DFT results

When NbTeO$_5$ (#1) is calculated with r2SCAN, the mean Bader atomic volume of niobium is 9.4 Å3, the mean Bader atomic volume of tellurium is 11.4 Å3 and the mean Bader atomic volume of oxygen is 13.3 Å3.
When Mg$_4$PdSb (#15) is calculated with r2SCAN, the g(E$_F$) is 0.27 per eV per atom.
When VSbTe$_4$ (#12) is calculated with r2SCAN+rVV10, the shortest V–Te distance is 2.74 Å and the shortest Sb–Te distance is 2.95 Å.
When Zr$_3$Ru$_4$Ga (#166) is calculated with r2SCAN, the elastic stiffness constant C$_{11}$ is 312 GPa, the elastic stiffness constant C$_{12}$ is 135 GPa, the elastic stiffness constant C$_{13}$ is 150 GPa, the elastic stiffness constant C$_{33}$ is 306 GPa, the elastic stiffness constant C$_{44}$ is 92.1 GPa and the elastic stiffness constant C$_{14}$ is 13.2 GPa.
We ran r2SCAN+U on SrCuZnF$_6$ (#5) and found that its magnetic moment on the copper atom is 0.82 μ_B.
We ran r2SCAN+rVV10 on Y$_3$InSe$_2$ (#71) and found that its 4p-projected electron count per Se site in the occupied bands is 4.6 and its mean energy of the filled selenium 4p states measured from the Fermi level is -4.66 eV.
When Ra(H$_2$PO$_2$)$_2$ (#68) is calculated with r2SCAN+rVV10, the EFG V$_{zz}$ (P) is -0.64 ×10²¹ V/m², the asymmetry parameter η of the P EFG tensor is 0.56, the EFG V$_{zz}$ (O) is 7.71 ×10²¹ V/m², the asymmetry parameter η of the O EFG tensor is 0.09, the magnitude of C$_Q$(O) is 4.77 MHz and the maximum oxygen nuclear quadrupole resonance (NQR) frequency is 1.43 MHz.
We ran r2SCAN on La$_2$NiIr$_3$Ga$_4$ (#115) and found that its ε″ (interband, 0.5 eV) is 76, its ε″ (interband, 0.75 eV) is 52, its ε″ (interband, 1 eV) is 33, its ε″ (interband, 1.25 eV) is 24, its ε″ (interband, 1.5 eV) is 23 and its ε″ (interband, 2 eV) is 18.
When Ba₂LaGaS₅ (Cmc2₁) is calculated with r2SCAN+rVV10, the 5p-projected electron count per Ba site in the occupied bands is 6.0, the barycentre of the filled part of the Ba 5p band referenced to the valence band edge E$_v$ is -11.58 eV, the 5d-projected electron count per La site in the occupied bands is 1.8, the 4f-projected electron count per La site in the occupied bands is 0.2, the barycentre of the filled part of the La 4f band referenced to the valence band edge E$_v$ is -0.82 eV and the 4s-projected electron count per Ga site in the occupied bands is 1.0.
We ran HSE06 on C$_{14}$H$_{10}$CdN$_2$O$_5$ (#13) and found that its computed bandgap is 2.86 eV.
We ran r2SCAN+rVV10 on Cs$_2$RbTl$_3$I$_6$ (#12) and found that its shortest Tl–I distance is 3.49 Å, its shortest Rb–I distance is 3.65 Å and its shortest Cs–I distance is 3.76 Å.
When La$_3$AgIn$_3$ (#12) is calculated with r2SCAN, the 5s-projected electron count per In site in the occupied bands is 1.2, the mean energy of the filled indium 5s states measured from the Fermi level is -5.38 eV, the 5p-projected electron count per In site in the occupied bands is 2.3 and the mean energy of the filled indium 5p states measured from the Fermi level is -1.44 eV.